Calculated properties

Compound, Symmetry, Case, Method, Remark, Result
Sr2TiTaO6 (strontium titanium tantalum oxide), Fm-3m, "neutral O vacancy (V_O), 30 atoms per supercell", BEEF-vdW, -, N(E) within ~0.4 eV of E_F 0.300 states/eV per atom
Sc-Au-Al compound Sc3AuAl2, P4/mmm, "(110) surface, 9.6 Å thin film", HLE17, -, WF 4.04 eV
CuBC4N4, P-43m, "W atom occupying a Cu lattice site (W_Cu), substituted fraction x = 1/4", optB86b-vdW, -, net spin magnetisation per cell 0.999 μB; highest spin magnetic moment among all atomic sites 0.277 μB
Hf2AlB6 (hafnium aluminum boride), P6/mmm, "(10-10) surface, 4.6 Å thin film", HSE06 hybrid DFT, doubtful: it includes the strain energy of another functional's geometry, surface energy γ 3.53 J m-2
Mg2HfO4 (magnesium hafnium oxide), C2/m, "(010) surface, 8.2 Å thin film", DFT-LDA, -, valence band maximum below the vacuum level 4.71 eV
L12 Pd3Fe, -, "Pb atom occupying a Fe lattice site (Pb_Fe), substituted fraction x = 1/8", HSE06 hybrid DFT, -, N(E) within ~0.4 eV of E_F 0.400 states/eV per atom; spin polarization near E_F -32.49 %; highest spin magnetic moment among all atomic sites 3.865 μB
K4LiAg3Se4 (potassium lithium silver selenide), I-42m, -, PET-MAD-S 1.6 (machine-learned potential), -, shear modulus (VRH average) 14.33 GPa; polycrystalline Young's modulus (Hill) 36.69 GPa; maximum zone-centre vibrational frequency of the computational cell 275.1 cm-1; mixing energy relative to KAgSe and KLiSe in the P4/nmm structure 4.434 meV/atom; Voigt-Reuss-Hill Poisson ratio ν_VRH 0.280; longitudinal sound velocity v_l (polycrystalline) 3.308 km s⁻¹
Al3In4As4Sb3, Cm, "neutral In vacancy (V_In) (next to 3 As and 1 Sb), 42 atoms per supercell", HSE06 hybrid DFT, "doubtful: the moment doesn't fit the electron count, so bands are partly filled on this k-mesh", calculated E_LUMO − E_HOMO 0.000 eV; net spin magnetisation per cell 0.500 μB; highest spin magnetic moment among all atomic sites 0.086 μB
CsRb2Ag3AsP, R3m, -, DFT (PBEsol), -, incompressibility 25 GPa
Re3TaS4Te4, R3m, -, HSE06 hybrid DFT, -, N(E) within ~0.4 eV of E_F 0.278 states/eV per atom
In2AlN2P, Imm2, -, DFT (PBEsol), -, heat of formation -0.03 eV atom⁻¹
hexagonal GaTe, P63/mmc, "S atom occupying a Te lattice site (S_Te), substituted fraction x = 1/16", BEEF-vdW, doubtful: it includes the strain energy of another functional's geometry, ΔE_sub -0.40 eV